{"compound": "As7 Ga8 Sb1", "space_group": "P-4m2", "method": "PET-OMat-S+D3(BJ) (machine-learned potential)", "cell volume per atom [Å³/atom]": 23.6}